Calculated properties

Crystal & Method & Remark & Thermal conductivity at 600 K from Allen-Feldman theory [W/m·K] \\
\hline
melt-quenched amorphous Ge$_{0.49}$Se$_{0.51}$ & r2SCAN+rVV10 & a learned potential made the glass; this method failed its lab check; its conductivities tend to be low & 0.204 \\